Be1 F4 Mn1 in #141 (element: Mn) was studied in PBEsol+U+V, where its average Hubbard interaction ⟨U⟩ by the linear-response (LR) method equals 5.60 eV, its metal–ligand Hubbard ⟨V⟩ (LR) equals 1.18 eV and its d character of the VBM (PBEsol+U+V) equals 53 %. KCuMn2O6 in C2/m (element: Cu) was studied in PBEsol+U+V, where its average Hubbard interaction ⟨U⟩ by the linear-response (LR) method equals 8.72 eV, its metal–ligand Hubbard ⟨V⟩ (LR) equals 1.12 eV and its d character of the VBM (PBEsol+U+V) equals 8 %. Within PBEsol+U+V, F5 Na2 Ni1 in #71 (element: Ni) is found to have an average Hubbard interaction ⟨U⟩ by the linear-response (LR) method of 7.62 eV, a metal–ligand Hubbard ⟨V⟩ (LR) of 1.12 eV and a d character of the VBM (PBEsol+U+V) of 21 %. Within PBEsol+U+V, Co1 Fe1 O5 P1 in #15 (element: Co) is found to have an average Hubbard interaction ⟨U⟩ by the linear-response (LR) method of 7.99 eV, a metal–ligand Hubbard ⟨V⟩ (LR) of 1.10 eV and a d character of the VBM (PBEsol+U+V) of 14 %. Within PBEsol+U+V, Ca4 Co1 O5 in #166 (element: Co) is found to have an average Hubbard interaction ⟨U⟩ by the linear-response (LR) method of 6.90 eV, a metal–ligand Hubbard ⟨V⟩ (LR) of 0.65 eV and a d character of the VBM (PBEsol+U+V) of 9 %. Cl6 Mn1 Na1 Rb2 in #87 (element: Mn) was studied in PBEsol+U+V, where its average Hubbard interaction ⟨U⟩ by the linear-response (LR) method equals 6.76 eV, its metal–ligand Hubbard ⟨V⟩ (LR) equals 0.56 eV and its d character of the VBM (PBEsol+U+V) equals 3 %. Al1 Cr2 O8 W1 in #44 (element: Cr) was studied in PBEsol+U+V, where its average Hubbard interaction ⟨U⟩ by the linear-response (LR) method equals 7.46 eV, its metal–ligand Hubbard ⟨V⟩ (LR) equals 1.39 eV and its d character of the VBM (PBEsol+U+V) equals 14 %. Within PBEsol+U+V, Be1 Cs2 Mn2 Te4 in #134 (element: Mn) is found to have an average Hubbard interaction ⟨U⟩ by the linear-response (LR) method of 5.28 eV, a metal–ligand Hubbard ⟨V⟩ (LR) of 0.20 eV and a d character of the VBM (PBEsol+U+V) of 7 %. F1 O3 V2 in #7 (element: V) was studied in PBEsol+U+V, where its average Hubbard interaction ⟨U⟩ by the linear-response (LR) method equals 6.53 eV, its metal–ligand Hubbard ⟨V⟩ (LR) equals 1.31 eV and its d character of the VBM (PBEsol+U+V) equals 32 %. Cs1 Ni1 O2 in #12 (element: Ni) was studied in PBEsol+U+V, where its average Hubbard interaction ⟨U⟩ by the linear-response (LR) method equals 8.98 eV, its metal–ligand Hubbard ⟨V⟩ (LR) equals 1.28 eV and its d character of the VBM (PBEsol+U+V) equals 7 %. Ca2 Cl2 Cu1 O2 in #139 (element: Cu) was studied in PBEsol+U+V, where its average Hubbard interaction ⟨U⟩ by the linear-response (LR) method equals 10.11 eV, its metal–ligand Hubbard ⟨V⟩ (LR) equals 0.84 eV and its d character of the VBM (PBEsol+U+V) equals 8 %. hexagonal FeInO3 in #194 (element: Fe) was studied in PBEsol+U+V, where its average Hubbard interaction ⟨U⟩ by the linear-response (LR) method equals 6.25 eV, its metal–ligand Hubbard ⟨V⟩ (LR) equals 1.21 eV and its d character of the VBM (PBEsol+U+V) equals 17 %. Li2NiFe2O5 in C2/m (element: Fe) was studied in PBEsol+U+V, where its average Hubbard interaction ⟨U⟩ by the linear-response (LR) method equals 5.53 eV, its metal–ligand Hubbard ⟨V⟩ (LR) equals 0.80 eV and its d character of the VBM (PBEsol+U+V) equals 15 %. Within PBEsol+U+V, Mn1 Mo2 O4 in #141 (element: Mo) is found to have an average Hubbard interaction ⟨U⟩ by the linear-response (LR) method of 4.32 eV, a metal–ligand Hubbard ⟨V⟩ (LR) of 0.84 eV and a d character of the VBM (PBEsol+U+V) of 60 %. Cl6 Mn1 Ni1 Rb2 in #123 (element: Ni) was studied in PBEsol+U+V, where its average Hubbard interaction ⟨U⟩ by the linear-response (LR) method equals 6.74 eV, its metal–ligand Hubbard ⟨V⟩ (LR) equals 0.36 eV and its d character of the VBM (PBEsol+U+V) equals 3 %. Within PBEsol+U+V, Mn2 O3 in #9 (element: Mn) is found to have an average Hubbard interaction ⟨U⟩ by the linear-response (LR) method of 7.66 eV, a metal–ligand Hubbard ⟨V⟩ (LR) of 1.15 eV and a d character of the VBM (PBEsol+U+V) of 19 %. Co2 Cs3 O5 in #6 (element: Co) was studied in PBEsol+U+V, where its average Hubbard interaction ⟨U⟩ by the linear-response (LR) method equals 7.37 eV, its metal–ligand Hubbard ⟨V⟩ (LR) equals 1.80 eV and its d character of the VBM (PBEsol+U+V) equals 11 %. Cs3 F5 Ni1 in #123 (element: Ni) was studied in PBEsol+U+V, where its average Hubbard interaction ⟨U⟩ by the linear-response (LR) method equals 7.31 eV, its metal–ligand Hubbard ⟨V⟩ (LR) equals 1.16 eV and its d character of the VBM (PBEsol+U+V) equals 5 %. Fe2 O5 Ti1 in #2 (element: Fe) was studied in PBEsol+U+V, where its average Hubbard interaction ⟨U⟩ by the linear-response (LR) method equals 6.20 eV, its metal–ligand Hubbard ⟨V⟩ (LR) equals 1.11 eV and its d character of the VBM (PBEsol+U+V) equals 13 %. Nb1 O6 Os1 Rb2 in #186 (element: Os) was studied in PBEsol+U+V, where its average Hubbard interaction ⟨U⟩ by the linear-response (LR) method equals 4.34 eV, its metal–ligand Hubbard ⟨V⟩ (LR) equals 1.15 eV and its d character of the VBM (PBEsol+U+V) equals 29 %. Fe2 O5 Sr3 in #71 (element: Fe) was studied in PBEsol+U+V, where its average Hubbard interaction ⟨U⟩ by the linear-response (LR) method equals 7.05 eV, its metal–ligand Hubbard ⟨V⟩ (LR) equals 1.15 eV and its d character of the VBM (PBEsol+U+V) equals 22 %. Within PBEsol+U+V, Fe3 O4 in #141 (element: Fe) is found to have an average Hubbard interaction ⟨U⟩ by the linear-response (LR) method of 6.37 eV, a metal–ligand Hubbard ⟨V⟩ (LR) of 0.96 eV and a d character of the VBM (PBEsol+U+V) of 30 %. MoBr2F in Cmcm (element: Mo) was studied in PBEsol+U+V, where its average Hubbard interaction ⟨U⟩ by the linear-response (LR) method equals 3.65 eV, its metal–ligand Hubbard ⟨V⟩ (LR) equals 0.42 eV and its d character of the VBM (PBEsol+U+V) equals 33 %. Within PBEsol+U+V, CsFe(SO4)2 in P-3 (element: Fe) is found to have an average Hubbard interaction ⟨U⟩ by the linear-response (LR) method of 6.85 eV, a metal–ligand Hubbard ⟨V⟩ (LR) of 1.47 eV and a d character of the VBM (PBEsol+U+V) of 1 %. Within PBEsol+U+V, Cl3 Fe1 in #167 (element: Fe) is found to have an average Hubbard interaction ⟨U⟩ by the linear-response (LR) method of 5.55 eV, a metal–ligand Hubbard ⟨V⟩ (LR) of 0.46 eV and a d character of the VBM (PBEsol+U+V) of 3 %. Cs1 Cu1 F3 in #15 (element: Cu) was studied in PBEsol+U+V, where its average Hubbard interaction ⟨U⟩ by the linear-response (LR) method equals 8.01 eV, its metal–ligand Hubbard ⟨V⟩ (LR) equals 0.72 eV and its d character of the VBM (PBEsol+U+V) equals 18 %. Cr2 Mn1 O6 in #2 (element: Cr) was studied in PBEsol+U+V, where its average Hubbard interaction ⟨U⟩ by the linear-response (LR) method equals 7.76 eV, its metal–ligand Hubbard ⟨V⟩ (LR) equals 1.52 eV and its d character of the VBM (PBEsol+U+V) equals 10 %. Ba2 Fe1 O6 W1 in #99 (element: Fe) was studied in PBEsol+U+V, where its average Hubbard interaction ⟨U⟩ by the linear-response (LR) method equals 7.35 eV, its metal–ligand Hubbard ⟨V⟩ (LR) equals 1.12 eV and its d character of the VBM (PBEsol+U+V) equals 14 %. Within PBEsol+U+V, Cs2 F6 Ni1 Pd1 in #123 (element: Pd) is found to have an average Hubbard interaction ⟨U⟩ by the linear-response (LR) method of 6.01 eV, a metal–ligand Hubbard ⟨V⟩ (LR) of 1.39 eV and a d character of the VBM (PBEsol+U+V) of 25 %. Within PBEsol+U+V, Fe1 Li1 O2 in #122 (element: Fe) is found to have an average Hubbard interaction ⟨U⟩ by the linear-response (LR) method of 5.99 eV, a metal–ligand Hubbard ⟨V⟩ (LR) of 1.29 eV and a d character of the VBM (PBEsol+U+V) of 15 %. F6 Fe1 Li1 Rb2 in #225 (element: Fe) was studied in PBEsol+U+V, where its average Hubbard interaction ⟨U⟩ by the linear-response (LR) method equals 4.63 eV, its metal–ligand Hubbard ⟨V⟩ (LR) equals 1.56 eV and its d character of the VBM (PBEsol+U+V) equals 25 %. Fe1 Na1 O1 Se1 in #33 (element: Fe) was studied in PBEsol+U+V, where its average Hubbard interaction ⟨U⟩ by the linear-response (LR) method equals 5.92 eV, its metal–ligand Hubbard ⟨V⟩ (LR) equals 0.94 eV and its d character of the VBM (PBEsol+U+V) equals 6 %.